Simulation summary

According to LAK on r2SCAN geometries, an In atom (bonded to 5 O and 1 H; to 6 O without the defect; 2.08 Å from the defect) at an O vacancy holding one H (charge -1; as H on metal; the missing O was bonded to 3 In and 1 Zn; nearest metals In at 1.7 Å, In at 2.1 Å, In at 2.5 Å, In at 2.7 Å and Zn at 3.7 Å) in a-InGaZnO (In:Ga:Zn = 3:1:2) (remark: such values missed their lab check, which had only other elements; a learned potential made the glass; it may ionize in a larger cell; metals trap two of the electrons, and in HSE06 such forms are almost never as stable as charge +1) has a ¹¹⁵In nuclear quadrupole coupling constant (C_Q) of -174 MHz.

At the LAK on r2SCAN geometries level, an In atom (bonded to 6 O at 2.12 to 2.27 Å) in a-InGaZnO (In:Ga:Zn = 3:1:1) (pristine structure from quench run 2) (remark: such values missed their lab check, which had only other elements; a learned potential made the glass) shows a ¹¹⁵In nuclear quadrupole coupling constant (C_Q) of -127 MHz.

According to r2SCAN, an In atom (bonded to 5 O; 3.12 Å from the defect) at interstitial H (charge -1; as H on metal; nearest metals Zn at 1.7 Å, In at 2.0 Å, Ga at 2.5 Å, Zn at 3.0 Å and In at 3.1 Å) in a-InGaZnO (In:Ga:Zn = 4:2:3) (remark: such values missed their lab check, which had only other elements; a learned potential made the glass; usually not the lowest form at this charge; includes a lasting rearrangement of the glass) has a ¹¹⁵In nuclear quadrupole coupling constant (C_Q) of 172 MHz and an electric-field-gradient (EFG) asymmetry η of 0.33.

At the LAK on r2SCAN geometries level, an In atom (bonded to 5 O; 3.90 Å from the defect) at interstitial H (charge -1; as H on metal; nearest metals Ga at 1.5 Å, Ga at 2.6 Å, Ga at 2.9 Å, In at 2.9 Å and In at 3.3 Å) in amorphous InGaO_x (In/Ga = 2/1) (remark: such values missed their lab check, which had only other elements; a learned potential made the glass; usually not the lowest form at this charge; includes a lasting rearrangement of the glass; the sign means little, as η is near 1) shows a ¹¹⁵In nuclear quadrupole coupling constant (C_Q) of 242 MHz.

At the HSE06 on r2SCAN geometries level, an In atom (with a share of the trapped electrons; neighbours O at 2.16, 2.17 and 2.32 Å; nearest metal In at 2.93 Å; 1.85 Å from the defect) at an O vacancy (charge 0; the missing O was bonded to 2 In and 1 Ga; nearest metals In at 1.8 Å, In at 2.3 Å, Ga at 3.0 Å, Ga at 3.1 Å and Ga at 3.3 Å) in amorphous InGaO_x (In/Ga = 1/1) (remark: such values missed their lab check, which had only other elements; a learned potential made the glass) shows a ¹¹⁵In nuclear quadrupole coupling constant (C_Q) of -381 MHz and an electric-field-gradient (EFG) asymmetry η of 0.79.

At the r2SCAN level, an In atom (with a share of the trapped electrons; neighbours O at 2.15, 2.16, 2.35 and 2.35 Å; nearest metal Zn at 2.96 Å; 1.63 Å from the defect) at an O vacancy holding one H (charge -1; as H on metal; the missing O was bonded to 1 Ga and 2 Zn; nearest metals In at 1.6 Å, In at 1.8 Å, Zn at 1.9 Å, Zn at 3.5 Å and In at 3.6 Å) in a-InGaZnO (In:Ga:Zn = 5:1:3) (remark: such values missed their lab check, which had only other elements; a learned potential made the glass; it may ionize in a larger cell; metals trap two of the electrons, and in HSE06 such forms are almost never as stable as charge +1) shows a ¹¹⁵In nuclear quadrupole coupling constant (C_Q) of 155 MHz and an electric-field-gradient (EFG) asymmetry η of 0.39.

According to r2SCAN with semicore states, an In atom (bonded to 5 O at 2.08 to 2.17 Å) in amorphous InGaO_x (In/Ga = 3/1) (pristine structure from quench run 4) (remark: such values missed their lab check, which had only other elements; a learned potential made the glass) has a ¹¹⁵In nuclear quadrupole coupling constant (C_Q) of 205 MHz.

According to r2SCAN with semicore states, an In atom (bonded to 5 O at 2.05 to 2.38 Å) in underdense amorphous InGaZnO4 of density 5.24 g/cm³ (pristine structure from quench run 8) (remark: such values missed their lab check, which had only other elements; a learned potential made the glass) has a ¹¹⁵In nuclear quadrupole coupling constant (C_Q) of 146 MHz.

According to LAK on r2SCAN geometries, an In atom (bonded to 6 O; 3.54 Å from the defect) at an O vacancy holding two H (charge +2; as one H on metal and a hydroxyl; the missing O was bonded to 2 In and 2 Zn; nearest metals Zn at 2.0 Å, In at 2.1 Å, In at 2.6 Å, Zn at 3.0 Å and Zn at 3.0 Å) in amorphous InZnO_x (In/Zn = 1/2) (remark: such values missed their lab check, which had only other elements; a learned potential made the glass) has a ¹¹⁵In nuclear quadrupole coupling constant (C_Q) of 109 MHz.

According to LAK on r2SCAN geometries, an In atom (bonded to 4 O; 2.91 Å from the defect) at interstitial H (charge +1; as a hydroxyl; nearest metals Zn at 2.3 Å, In at 2.6 Å, In at 2.6 Å, Zn at 2.6 Å and In at 2.9 Å) in amorphous InZnO_x (In/Zn = 2/1) (remark: such values missed their lab check, which had only other elements; a learned potential made the glass) has a ¹¹⁵In nuclear quadrupole coupling constant (C_Q) of -187 MHz.

According to r2SCAN, an In atom (bonded to 5 O and 1 H; to 5 O without the defect; 2.03 Å from the defect) at interstitial H (charge -1; as H on metal; nearest metals Zn at 1.6 Å, In at 2.0 Å, In at 3.3 Å, Ga at 3.4 Å and In at 3.6 Å) in a-InGaZnO (In:Ga:Zn = 2:2:1) (remark: such values missed their lab check, which had only other elements; a learned potential made the glass; usually not the lowest form at this charge; includes a lasting rearrangement of the glass) has a ¹¹⁵In nuclear quadrupole coupling constant (C_Q) of -188 MHz and an electric-field-gradient (EFG) asymmetry η of 0.54.

At the r2SCAN level, an In atom (bonded to 6 O; 3.92 Å from the defect) at an O vacancy holding one H (charge -1; as H on metal; the missing O was bonded to 3 In and 1 Zn; nearest metals Zn at 1.9 Å, In at 2.2 Å, In at 2.6 Å, In at 3.1 Å and Zn at 3.7 Å) in amorphous In-Ga-Zn oxide (In:Ga:Zn = 1:1:2) (remark: such values missed their lab check, which had only other elements; a learned potential made the glass; metals trap two of the electrons, and in HSE06 such forms are almost never as stable as charge +1; includes a lasting rearrangement of the glass) shows a ¹¹⁵In nuclear quadrupole coupling constant (C_Q) of 166 MHz and an electric-field-gradient (EFG) asymmetry η of 0.73.

According to r2SCAN, an In atom (bonded to 6 O; to 5 O without the defect; 3.49 Å from the defect) at interstitial H (charge -1; as a hydroxyl; nearest metals Zn at 2.3 Å, In at 2.5 Å, In at 2.6 Å, In at 2.6 Å and In at 2.8 Å) in amorphous In-Ga-Zn oxide (In:Ga:Zn = 4:1:1) (remark: such values missed their lab check, which had only other elements; a learned potential made the glass; it may ionize in a larger cell; metals trap two of the electrons, and in HSE06 such forms are almost never as stable as charge +1) has a ¹¹⁵In nuclear quadrupole coupling constant (C_Q) of 271 MHz and an electric-field-gradient (EFG) asymmetry η of 0.41.

According to r2SCAN with semicore states, an In atom (bonded to 6 O at 2.09 to 2.24 Å) in non-crystalline In2O3 (pristine structure from quench run 1) (remark: such values missed their lab check, which had only other elements; a learned potential made the glass) has a ¹¹⁵In nuclear quadrupole coupling constant (C_Q) of -106 MHz.

According to LAK on r2SCAN geometries, an In atom (neighbours O at 2.07, 2.09, 2.14, 2.18 and 2.28 Å; nearest metal Ga at 2.88 Å; 2.44 Å from the defect) at interstitial H (charge +1; as a hydroxyl; nearest metals Zn at 2.4 Å, Ga at 2.4 Å, In at 2.4 Å, Ga at 2.8 Å and In at 2.8 Å) in a-InGaZnO (In:Ga:Zn = 1:2:1) (remark: such values missed their lab check, which had only other elements; a learned potential made the glass) has a ¹¹⁵In nuclear quadrupole coupling constant (C_Q) of 304 MHz and an electric-field-gradient (EFG) asymmetry η of 0.87.

At the r2SCAN level, an In atom (bonded to 5 O; 3.23 Å from the defect) at an O vacancy holding one H (charge +1; as H on metal; the missing O was bonded to 2 In and 2 Zn; nearest metals In at 1.9 Å, Zn at 1.9 Å, In at 2.4 Å, Zn at 2.4 Å and Zn at 3.7 Å) in a-InGaZnO (In:Ga:Zn = 2:1:3) (remark: such values missed their lab check, which had only other elements; a learned potential made the glass) shows a ¹¹⁵In nuclear quadrupole coupling constant (C_Q) of -262 MHz and an electric-field-gradient (EFG) asymmetry η of 0.43.

At the HSE06 on r2SCAN geometries level, an In atom (bonded to 5 O; 3.74 Å from the defect) at an O vacancy (charge +2; the missing O was bonded to 1 In, 1 Ga and 1 Zn; nearest metals Zn at 2.3 Å, Ga at 2.7 Å, In at 3.0 Å, In at 3.1 Å and Ga at 3.4 Å) in a-InGaZnO (In:Ga:Zn = 2:1:2) (remark: such values missed their lab check, which had only other elements; a learned potential made the glass) shows a ¹¹⁵In nuclear quadrupole coupling constant (C_Q) of 284 MHz.

At the r2SCAN level, an In atom (bonded to 6 O; 3.81 Å from the defect) at an O vacancy (charge +2; the missing O was bonded to 2 Ga and 1 Zn; nearest metals Ga at 1.8 Å, Zn at 2.0 Å, Ga at 2.7 Å, Zn at 3.0 Å and Zn at 3.5 Å) in a-InGaZnO (In:Ga:Zn = 1:3:6) (remark: such values missed their lab check, which had only other elements; a learned potential made the glass; includes a lasting rearrangement of the glass) shows a ¹¹⁵In nuclear quadrupole coupling constant (C_Q) of -186 MHz and an electric-field-gradient (EFG) asymmetry η of 0.30.

At the HSE06 on r2SCAN geometries level, an In atom (bonded to 6 O; 3.93 Å from the defect) at an O vacancy holding one H (charge +1; as H on metal; the missing O was bonded to 3 In and 1 Zn; nearest metals Zn at 2.0 Å, In at 2.2 Å, In at 2.2 Å, In at 2.7 Å and Zn at 3.3 Å) in amorphous InZnO_x (In/Zn = 1/1) (remark: such values missed their lab check, which had only other elements; a learned potential made the glass) shows a ¹¹⁵In nuclear quadrupole coupling constant (C_Q) of -184 MHz.

According to HSE06 on r2SCAN geometries, an In atom (bonded to 6 O; 3.52 Å from the defect) at an O vacancy holding one H (charge +1; as H on metal; the missing O was bonded to 1 In, 1 Ga and 1 Zn; nearest metals In at 1.8 Å, Zn at 2.5 Å, Ga at 2.6 Å, In at 3.2 Å and Zn at 3.4 Å) in a-InGaZnO (In:Ga:Zn = 1:1:4) (remark: such values missed their lab check, which had only other elements; a learned potential made the glass) has a ¹¹⁵In nuclear quadrupole coupling constant (C_Q) of -218 MHz.

At the HSE06 on r2SCAN geometries level, an In atom (bonded to 4 O and 1 H; to 5 O without the defect; 2.11 Å from the defect) at an O vacancy holding two H (charge +2; as one H on metal and a hydroxyl; the missing O was bonded to 1 In and 3 Zn; nearest metals Zn at 1.9 Å, Zn at 2.2 Å, In at 2.3 Å, Zn at 2.8 Å and Zn at 3.1 Å) in amorphous InZnO_x (In/Zn = 1/5) (remark: such values missed their lab check, which had only other elements; a learned potential made the glass) shows a ¹¹⁵In nuclear quadrupole coupling constant (C_Q) of 213 MHz.

At the LAK on r2SCAN geometries level, an In atom (bonded to 6 O; 3.03 Å from the defect) at interstitial H (charge -1; as H on metal; nearest metals In at 1.9 Å, In at 1.9 Å, In at 2.1 Å, In at 3.0 Å and In at 3.2 Å) in amorphous InZnO_x (In/Zn = 5/1) (remark: such values missed their lab check, which had only other elements; a learned potential made the glass; usually not the lowest form at this charge; the sign means little, as η is near 1) shows a ¹¹⁵In nuclear quadrupole coupling constant (C_Q) of -183 MHz.